Calculated properties

At the binary-encounter-Bethe (BEB) theory on G0W0 levels//ωB97X-D3(BJ) level, gaseous AlH3(OMe2) (name: (dimethyl ether)trihydridoaluminium) (remark: not checked against measurements) shows a total electron ionization cross section at 12 eV of 0.650 Å², a total electron ionization cross section at 15 eV of 2.03 Å², a total electron ionization cross section at 20 eV of 4.76 Å², a total electron ionization cross section at 30 eV of 8.63 Å², a total electron ionization cross section at 50 eV of 11.5 Å² and a total electron ionization cross section at 70 eV of 12.0 Å².

At the binary-encounter-Bethe (BEB) theory on G0W0 levels//ωB97X-D3(BJ) level, gaseous SiMe2(OEt)2 (name: diethoxydimethylsilane) (remark: not checked against measurements) shows a total electron ionization cross section at 12 eV of 0.426 Å², a total electron ionization cross section at 15 eV of 2.46 Å², a total electron ionization cross section at 20 eV of 7.90 Å², a total electron ionization cross section at 30 eV of 16.1 Å², a total electron ionization cross section at 50 eV of 22.9 Å² and a total electron ionization cross section at 70 eV of 24.5 Å².

According to binary-encounter-Bethe (BEB) theory on G0W0 levels//ωB97X-D3(BJ), gaseous WOCl4(NHMe2) (name: tetrachloro(dimethylamine)oxotungsten) (remark: not checked against measurements) has a total electron ionization cross section at 12 eV of 0.491 Å², a total electron ionization cross section at 15 eV of 3.51 Å², a total electron ionization cross section at 20 eV of 10.2 Å², a total electron ionization cross section at 30 eV of 19.3 Å², a total electron ionization cross section at 50 eV of 26.7 Å² and a total electron ionization cross section at 70 eV of 28.2 Å².

According to binary-encounter-Bethe (BEB) theory on G0W0 levels//ωB97X-D3(BJ), gaseous SnF2Br2 (name: dibromodifluorotin) (remark: not checked against measurements) has a total electron ionization cross section at 12 eV of 0.0180 Å², a total electron ionization cross section at 15 eV of 1.40 Å², a total electron ionization cross section at 20 eV of 4.39 Å², a total electron ionization cross section at 30 eV of 8.55 Å², a total electron ionization cross section at 50 eV of 12.0 Å² and a total electron ionization cross section at 70 eV of 12.8 Å².

According to binary-encounter-Bethe (BEB) theory on G0W0 levels//ωB97X-D3(BJ), gaseous SiH3(OMe) (name: methoxysilane) (remark: not checked against measurements) has a total electron ionization cross section at 12 eV of 0.0880 Å², a total electron ionization cross section at 15 eV of 0.891 Å², a total electron ionization cross section at 20 eV of 2.86 Å², a total electron ionization cross section at 30 eV of 5.88 Å², a total electron ionization cross section at 50 eV of 8.31 Å² and a total electron ionization cross section at 70 eV of 8.84 Å².

At the binary-encounter-Bethe (BEB) theory on G0W0 levels//ωB97X-D3(BJ) level, gaseous CoHCl2 (name: dichlorohydridocobalt) (remark: not checked against measurements) shows a total electron ionization cross section at 12 eV of 0.0953 Å², a total electron ionization cross section at 15 eV of 1.31 Å², a total electron ionization cross section at 20 eV of 3.59 Å², a total electron ionization cross section at 30 eV of 6.65 Å², a total electron ionization cross section at 50 eV of 9.32 Å² and a total electron ionization cross section at 70 eV of 10.0 Å².

According to binary-encounter-Bethe (BEB) theory on G0W0 levels//ωB97X-D3(BJ), gaseous Ga(CH2tBu)Cl2 (name: dichloro(neopentyl)gallium) (remark: not checked against measurements) has a total electron ionization cross section at 12 eV of 0.267 Å², a total electron ionization cross section at 15 eV of 2.88 Å², a total electron ionization cross section at 20 eV of 8.50 Å², a total electron ionization cross section at 30 eV of 16.3 Å², a total electron ionization cross section at 50 eV of 22.4 Å² and a total electron ionization cross section at 70 eV of 23.6 Å².

At the binary-encounter-Bethe (BEB) theory on G0W0 levels//ωB97X-D3(BJ) level, gaseous GeHMe3 (name: trimethylgermane) (remark: not checked against measurements) shows a total electron ionization cross section at 12 eV of 0.427 Å², a total electron ionization cross section at 15 eV of 1.87 Å², a total electron ionization cross section at 20 eV of 5.31 Å², a total electron ionization cross section at 30 eV of 9.99 Å², a total electron ionization cross section at 50 eV of 13.4 Å² and a total electron ionization cross section at 70 eV of 13.8 Å².

According to binary-encounter-Bethe (BEB) theory on G0W0 levels//ωB97X-D3(BJ), gaseous SiH3CH2SiH2Me (name: 1,3-disilabutane) (remark: not checked against measurements) has a total electron ionization cross section at 12 eV of 0.195 Å², a total electron ionization cross section at 15 eV of 2.03 Å², a total electron ionization cross section at 20 eV of 5.85 Å², a total electron ionization cross section at 30 eV of 11.0 Å², a total electron ionization cross section at 50 eV of 14.4 Å² and a total electron ionization cross section at 70 eV of 14.8 Å².

According to binary-encounter-Bethe (BEB) theory on G0W0 levels//ωB97X-D3(BJ), gaseous SiH3(nPr) (name: propylsilane) (remark: not checked against measurements) has a total electron ionization cross section at 12 eV of 0.109 Å², a total electron ionization cross section at 15 eV of 1.61 Å², a total electron ionization cross section at 20 eV of 4.87 Å², a total electron ionization cross section at 30 eV of 9.52 Å², a total electron ionization cross section at 50 eV of 12.9 Å² and a total electron ionization cross section at 70 eV of 13.4 Å².

According to binary-encounter-Bethe (BEB) theory on G0W0 levels//ωB97X-D3(BJ), gaseous AlH3(C2H4) (name: (ethylene)trihydridoaluminium) (remark: not checked against measurements) has a total electron ionization cross section at 12 eV of 0.459 Å², a total electron ionization cross section at 15 eV of 1.84 Å², a total electron ionization cross section at 20 eV of 4.37 Å², a total electron ionization cross section at 30 eV of 7.66 Å², a total electron ionization cross section at 50 eV of 9.82 Å² and a total electron ionization cross section at 70 eV of 9.98 Å².

At the binary-encounter-Bethe (BEB) theory on G0W0 levels//ωB97X-D3(BJ) level, gaseous RuO2F2 (name: difluorodioxoruthenium) (remark: not checked against measurements) shows a total electron ionization cross section at 12 eV of 0.0361 Å², a total electron ionization cross section at 15 eV of 0.303 Å², a total electron ionization cross section at 20 eV of 1.88 Å², a total electron ionization cross section at 30 eV of 4.81 Å², a total electron ionization cross section at 50 eV of 7.86 Å² and a total electron ionization cross section at 70 eV of 9.08 Å².

According to binary-encounter-Bethe (BEB) theory on G0W0 levels//ωB97X-D3(BJ), gaseous SiEt2Cl2 (name: dichlorodiethylsilane) (remark: not checked against measurements) has a total electron ionization cross section at 12 eV of 0.262 Å², a total electron ionization cross section at 15 eV of 2.58 Å², a total electron ionization cross section at 20 eV of 7.83 Å², a total electron ionization cross section at 30 eV of 15.2 Å², a total electron ionization cross section at 50 eV of 20.9 Å² and a total electron ionization cross section at 70 eV of 21.8 Å².

According to binary-encounter-Bethe (BEB) theory on G0W0 levels//ωB97X-D3(BJ), gaseous ZrCl(OMe)3 (name: chlorotrimethoxozirconium) (remark: not checked against measurements) has a total electron ionization cross section at 12 eV of 0.673 Å², a total electron ionization cross section at 15 eV of 3.03 Å², a total electron ionization cross section at 20 eV of 7.85 Å², a total electron ionization cross section at 30 eV of 14.8 Å², a total electron ionization cross section at 50 eV of 20.9 Å² and a total electron ionization cross section at 70 eV of 22.4 Å².

According to binary-encounter-Bethe (BEB) theory on G0W0 levels//ωB97X-D3(BJ), gaseous AsF2Cl (name: chlorodifluoroarsine) (remark: not checked against measurements) has a total electron ionization cross section at 12 eV of 0.00742 Å², a total electron ionization cross section at 15 eV of 0.608 Å², a total electron ionization cross section at 20 eV of 2.27 Å², a total electron ionization cross section at 30 eV of 5.04 Å², a total electron ionization cross section at 50 eV of 7.63 Å² and a total electron ionization cross section at 70 eV of 8.43 Å².

At the binary-encounter-Bethe (BEB) theory on G0W0 levels//ωB97X-D3(BJ) level, gaseous BCl2I (name: dichloroiodoborane) (remark: not checked against measurements) shows a total electron ionization cross section at 12 eV of 0.626 Å², a total electron ionization cross section at 15 eV of 2.55 Å², a total electron ionization cross section at 20 eV of 5.99 Å², a total electron ionization cross section at 30 eV of 10.3 Å², a total electron ionization cross section at 50 eV of 13.3 Å² and a total electron ionization cross section at 70 eV of 13.6 Å².

At the binary-encounter-Bethe (BEB) theory on G0W0 levels//ωB97X-D3(BJ) level, gaseous BHMe2 (name: dimethylborane) (remark: not checked against measurements) shows a total electron ionization cross section at 12 eV of 0.0632 Å², a total electron ionization cross section at 15 eV of 0.817 Å², a total electron ionization cross section at 20 eV of 2.99 Å², a total electron ionization cross section at 30 eV of 6.05 Å², a total electron ionization cross section at 50 eV of 8.40 Å² and a total electron ionization cross section at 70 eV of 8.82 Å².

At the binary-encounter-Bethe (BEB) theory on G0W0 levels//ωB97X-D3(BJ) level, gaseous SiOF(OH) (name: fluoro(hydroxo)oxosilicon) (remark: not checked against measurements) shows a total electron ionization cross section at 12 eV of 0.0139 Å², a total electron ionization cross section at 15 eV of 0.462 Å², a total electron ionization cross section at 20 eV of 1.66 Å², a total electron ionization cross section at 30 eV of 3.84 Å², a total electron ionization cross section at 50 eV of 6.06 Å² and a total electron ionization cross section at 70 eV of 6.86 Å².

At the binary-encounter-Bethe (BEB) theory on G0W0 levels//ωB97X-D3(BJ) level, gaseous TiF4(C2H4) (name: (ethylene)tetrafluorotitanium) (remark: not checked against measurements) shows a total electron ionization cross section at 12 eV of 0.0567 Å², a total electron ionization cross section at 15 eV of 0.417 Å², a total electron ionization cross section at 20 eV of 2.60 Å², a total electron ionization cross section at 30 eV of 6.70 Å², a total electron ionization cross section at 50 eV of 10.8 Å² and a total electron ionization cross section at 70 eV of 12.3 Å².

According to binary-encounter-Bethe (BEB) theory on G0W0 levels//ωB97X-D3(BJ), gaseous SeF3 (name: selenium trifluoride) (remark: not checked against measurements) has a total electron ionization cross section at 12 eV of 0.0254 Å², a total electron ionization cross section at 15 eV of 0.215 Å², a total electron ionization cross section at 20 eV of 1.28 Å², a total electron ionization cross section at 30 eV of 3.42 Å², a total electron ionization cross section at 50 eV of 5.71 Å² and a total electron ionization cross section at 70 eV of 6.62 Å².

According to binary-encounter-Bethe (BEB) theory on G0W0 levels//ωB97X-D3(BJ), gaseous SnCl3(OSiH3) (name: trichloro(siloxo)tin) (remark: not checked against measurements) has a total electron ionization cross section at 12 eV of 0.0131 Å², a total electron ionization cross section at 15 eV of 1.97 Å², a total electron ionization cross section at 20 eV of 6.60 Å², a total electron ionization cross section at 30 eV of 12.9 Å², a total electron ionization cross section at 50 eV of 17.7 Å² and a total electron ionization cross section at 70 eV of 18.6 Å².

According to binary-encounter-Bethe (BEB) theory on G0W0 levels//ωB97X-D3(BJ), gaseous PCl5 (name: phosphorus pentachloride) (remark: not checked against measurements) has a total electron ionization cross section at 12 eV of 0.246 Å², a total electron ionization cross section at 15 eV of 2.60 Å², a total electron ionization cross section at 20 eV of 7.38 Å², a total electron ionization cross section at 30 eV of 13.9 Å², a total electron ionization cross section at 50 eV of 19.1 Å² and a total electron ionization cross section at 70 eV of 19.9 Å².